MnFeSn (Pnma), -3.6% biaxial strain in the (001) plane, other dimensions held by MACE-MPA-0 (machine-learned potential) → total energy per atom referenced to zero strain 33.44 meV per atom, direction-averaged in-plane stress σ_ip (positive for tension) -10.23 GPa
hexagonal SrAg3Al2 (No. 191), +3% uniaxial strain along [0001], other dimensions held by PBEsol (remark: doubtful) → total energy per atom referenced to zero strain 7.776 meV per atom
C10H10F6ClN2P (C2/m), +1.5% shear strain between [100] and [010] by r²SCAN+rVV10 → total energy per atom referenced to zero strain 0.009 meV per atom, shear component of the stress tensor 0.022 GPa
cubic KReF6 (No. 225), +3% uniaxial strain along [110], other dimensions held by PET-OMat-S (machine-learned potential) → total energy per atom referenced to zero strain 1.449 meV per atom, longitudinal stress in uniaxial tension (+) or compression (−) 0.610 GPa
orthorhombic Bi2GeO5 (No. 36), -3% biaxial strain in the (001) plane by r²SCAN → total energy per atom referenced to zero strain 17.61 meV per atom, direction-averaged in-plane stress σ_ip (positive for tension) -6.322 GPa
orthorhombic Fe3GaN (No. 63), +1.5% biaxial strain in the (001) plane by HSE06 (remark: doubtful) → total energy per atom referenced to zero strain 1.285 meV per atom, direction-averaged in-plane stress σ_ip (positive for tension) 1.557 GPa
LaNiO3 (Imma), -3% biaxial strain in the (001) plane by PET-OMat-S (machine-learned potential) → total energy per atom referenced to zero strain 17.28 meV per atom, direction-averaged in-plane stress σ_ip (positive for tension) -8.306 GPa
monoclinic Ag6Cu (No. 12), +5.4% shear strain between [100] and [010] by GFN1-xTB (tight binding) → total energy per atom referenced to zero strain 5.092 meV per atom, shear component of the stress tensor 1.685 GPa
Ba2YNbO6 (Fm-3m), +1.6% biaxial strain in the (001) plane by PET-OMAD-S (machine-learned potential) → total energy per atom referenced to zero strain 7.140 meV per atom, direction-averaged in-plane stress σ_ip (positive for tension) 4.639 GPa
Ti2Cu3 (P4/nmm), +1.12% shear strain between [100] and [001] by EAM (force field) (remark: doubtful: it relaxed to a cell whose proportions differ from the given one's by over 8%) → total energy per atom referenced to zero strain 0.395 meV per atom, shear component of the stress tensor 0.856 GPa
tetragonal CrPt (No. 123), -1% uniaxial strain along [001] by PET-OMat-S (machine-learned potential) → total energy per atom referenced to zero strain 0.626 meV per atom, longitudinal stress in uniaxial tension (+) or compression (−) -1.386 GPa
Al4SnSiTe2 (I-4), -1% biaxial strain in the (001) plane by PBEsol → total energy per atom referenced to zero strain 1.415 meV per atom, direction-averaged in-plane stress σ_ip (positive for tension) -0.784 GPa
LaB4C4 (P-6m2), +2.4% biaxial strain in the (0001) plane by PET-MAD-S 1.6 (machine-learned potential) → total energy per atom referenced to zero strain 21.03 meV per atom, direction-averaged in-plane stress σ_ip (positive for tension) 10.42 GPa
cubic Zr3InN (No. 221), -3% uniaxial strain along [001], other dimensions held by PBEsol (remark: doubtful) → total energy per atom referenced to zero strain 8.838 meV per atom
orthorhombic Ge3O4 (No. 55), +1.12% shear strain between [100] and [010] by r²SCAN → total energy per atom referenced to zero strain 0.383 meV per atom, shear component of the stress tensor 0.615 GPa
ZrCo5 (F-43m), -1.2% uniaxial strain along [111] by LDA → total energy per atom referenced to zero strain 1.356 meV per atom, longitudinal stress in uniaxial tension (+) or compression (−) -3.109 GPa
tetragonal Nb2CoCu (No. 139), +3% uniaxial strain along [110], other dimensions held by MACE-MPA-0 (machine-learned potential) → total energy per atom referenced to zero strain 9.794 meV per atom, longitudinal stress in uniaxial tension (+) or compression (−) 6.627 GPa
ReSTe (F-43m), +1% biaxial strain in the (111) plane by PBEsol → total energy per atom referenced to zero strain 2.003 meV per atom, direction-averaged in-plane stress σ_ip (positive for tension) 1.482 GPa
tetragonal Pt4CoNi (No. 129), +1.5% shear strain between [110] and [001] by EAM (force field) → total energy per atom referenced to zero strain 0.886 meV per atom, shear component of the stress tensor 1.399 GPa
HfZrIr2Co2In2 (P-4m2), -1.6% biaxial strain in the (001) plane by r²SCAN (remark: doubtful) → total energy per atom referenced to zero strain 5.772 meV per atom
tetragonal Ga2AlAs3 (No. 119), +2.4% biaxial strain in the (001) plane by LDA → total energy per atom referenced to zero strain 8.392 meV per atom, direction-averaged in-plane stress σ_ip (positive for tension) 2.607 GPa
Hf4Ru3Co (Pmmm), +1% biaxial strain in the (001) plane, other dimensions held by PET-OMat-S (machine-learned potential) → total energy per atom referenced to zero strain 4.366 meV per atom, direction-averaged in-plane stress σ_ip (positive for tension) 4.080 GPa
orthorhombic SnPb2TeO4Br2 (No. 38), +1.2% biaxial strain in the (100) plane by PET-OMat-S (machine-learned potential) → total energy per atom referenced to zero strain 1.500 meV per atom, direction-averaged in-plane stress σ_ip (positive for tension) 0.919 GPa
Cs2NaScCl6 double perovskite (No. 225), -1% biaxial strain in the (001) plane by PET-MAD-S 1.6 (machine-learned potential) → total energy per atom referenced to zero strain 0.997 meV per atom, direction-averaged in-plane stress σ_ip (positive for tension) -0.543 GPa
rhombohedral Nb3CrC3 (No. 160), +0.75% biaxial strain in the (0001) plane by PET-MAD-S 1.6 (machine-learned potential) → total energy per atom referenced to zero strain 1.664 meV per atom, direction-averaged in-plane stress σ_ip (positive for tension) 3.044 GPa
trigonal Ba3Au2Zn2P4 (No. 164), -1% biaxial strain in the (0001) plane by PBEsol (remark: doubtful) → total energy per atom referenced to zero strain 2.082 meV per atom
cubic NpCo2 (No. 227), +2.25% biaxial strain in the (001) plane, other dimensions held by MACE-MPA-0 (machine-learned potential) → total energy per atom referenced to zero strain 14.09 meV per atom, direction-averaged in-plane stress σ_ip (positive for tension) 6.752 GPa
monoclinic TiTeSe2 (No. 6), +2.4% uniaxial strain along [100] by rev-vdW-DF2 → total energy per atom referenced to zero strain 3.697 meV per atom, longitudinal stress in uniaxial tension (+) or compression (−) 2.251 GPa
monoclinic Sr2NbN3 (No. 15), +2% biaxial strain in the (001) plane, other dimensions held by r²SCAN → total energy per atom referenced to zero strain 7.306 meV per atom, direction-averaged in-plane stress σ_ip (positive for tension) 3.350 GPa
orthorhombic Fe3Co (No. 71), +4.5% biaxial strain in the (010) plane, other dimensions held by MEAM (force field) → total energy per atom referenced to zero strain 58.80 meV per atom, direction-averaged in-plane stress σ_ip (positive for tension) 15.91 GPa
tetragonal TaSbRh6 (No. 123), -1.2% uniaxial strain along [110] by MACE-MPA-0 (machine-learned potential) → total energy per atom referenced to zero strain 2.322 meV per atom, longitudinal stress in uniaxial tension (+) or compression (−) -4.184 GPa
orthorhombic Ti5VAg8 (No. 65), +2.4% biaxial strain in the (001) plane, other dimensions held by SevenNet-0 (machine-learned potential) (remark: not the ground state) → total energy per atom referenced to zero strain 13.80 meV per atom, direction-averaged in-plane stress σ_ip (positive for tension) 4.970 GPa